Computed values

Q: What does r2SCAN give for Mo1 O6 Te1 (space group #123) (constrained to the WMoO6 lattice) (remark: doubtful)?
A: The DOS within ~0.2 eV of E_F is 0.060 states/eV per atom.

Q: What does TPSS give for CsCl-type RuAl?
A: The DOS within ~0.2 eV of E_F is 0.781 states/eV per atom and the mean carrier speed at the Fermi energy is 5.614 10⁵ m/s.

Task: estimate the WC result for HfZr2C3 (hafnium zirconium carbide) (space group #164) (constrained to the HfTa2C3 lattice).
Answer: DOS within ~0.2 eV of E_F 0.139 states/eV per atom

Task: estimate the PBEsol result for Ta2S5 (tantalum sulfide) (space group #139).
Answer: DOS within ~0.2 eV of E_F 0.419 states/eV per atom

Q: What does AM05 give for the Ta-Ag compound TaAg (space group #65)?
A: The DOS within ~0.2 eV of E_F is 0.640 states/eV per atom and the mean carrier speed at the Fermi energy is 5.848 10⁵ m/s.

Task: estimate the r2SCAN+D3(BJ) result for Se (space group #51) (under biaxial strain of -3% in the (001) plane).
Answer: DOS within ~0.2 eV of E_F 0.380 states/eV per atom, mean carrier speed at the Fermi energy 10.83 10⁵ m/s and mean in-plane stress σ_∥ (positive = tensile) -5.158 GPa

Task: estimate the LDA result for Co1 Ge2 Ni3 Si2 (space group #6).
Answer: DOS within ~0.2 eV of E_F 0.290 states/eV per atom

Task: estimate the LDA result for Li4NiPdAs4 (space group C2/m) (+1% biaxial strain in the (001) plane).
Answer: DOS within ~0.2 eV of E_F 0.208 states/eV per atom, strain energy E_s 1.274 meV/atom and mean in-plane stress σ_∥ (positive = tensile) 1.234 GPa

Task: estimate the PBEsol result for ordered Ta0.6Nb0.4C (space group #166).
Answer: DOS within ~0.2 eV of E_F 0.328 states/eV per atom

Task: estimate the PBEsol result for a two-dimensional (2D) nanosheet of Br1 P1 Pb1 Ti1.
Answer: DOS within ~0.2 eV of E_F 0.762 states/eV per atom, spin polarisation of the electronic states near the Fermi level 22.58 % and maximum local spin moment 0.279 μB

Task: estimate the PBEsol result for Ca2AuAgSb4 (space group P-4m2) (on the lattice of La2AuAgSb4).
Answer: DOS within ~0.2 eV of E_F 0.540 states/eV per atom

Q: What does PBEsol give for HfCr4C5 (hafnium chromium carbide) (space group #166) (remark: doubtful)?
A: The DOS within ~0.2 eV of E_F is 0.757 states/eV per atom.

Q: What does RPBE give for Al3NiN (aluminum nickel nitride) (space group #221)?
A: The DOS within ~0.2 eV of E_F is 0.271 states/eV per atom.

Task: estimate the LDA result for Br1 P2 S4 Sc1 (space group #123).
Answer: DOS within ~0.2 eV of E_F 0.287 states/eV per atom

Q: What does PBE+D3 give for the Zn-Al compound ZnAl (space group #166) (under biaxial strain of +1% in the (0001) plane)?
A: The DOS within ~0.2 eV of E_F is 0.300 states/eV per atom, the mean carrier speed at the Fermi energy is 14.58 10⁵ m/s, the strain energy E_s is 2.393 meV/atom and the mean in-plane stress σ_∥ (positive = tensile) is 1.360 GPa.

Task: estimate the PBE result for Mn1 O3 P1 (space group #99) (pressurized to 5 GPa).
Answer: DOS within ~0.2 eV of E_F 0.404 states/eV per atom, spin polarisation of the electronic states near the Fermi level 6.46 % and maximum local spin moment 2.611 μB